formula & case & theory & remark & reaction enthalpy ΔH at T = 298 K [eV] \\
\hline
reaction Ru(cymene)(chd)(g) + CH3OH(g) + 33/2 O2(g) → Ru(s) + 17 CO2(g) + 13 H2(g) & chd: 1,3-cyclohexadiene, cymene: p-cymene & ωB97M-V with measured sublimation enthalpies & this method missed its lab check & -67.00 \\
the reaction Rh(acac)(CO)2(g) + 3 N2O(g) → Rh(s) + 7 CO(g) + 7/2 H2(g) + 3 N2(g) & acac: acetylacetonate & ωB97M-V with measured sublimation enthalpies & this method missed its lab check & -4.18 \\
reaction Mo(PhMe)2(g) + 6 CH3CH(CH3)OH(g) → Mo(s) + 6 CH3C(CH3)O(g) + 14/3 CH3CHCH2(g) & - & ωB97M-V with measured sublimation enthalpies & this method missed its lab check & 1.36 \\
reaction 1/2 [IrCl3]2(g) + 3/14 Si3H8(g) → Ir(s) + 9/14 SiHCl3(g) + 15/14 HCl(g) & - & ωB97M(2) with measured sublimation enthalpies & the same calculation in ωB97M-V missed its lab check & -3.53 \\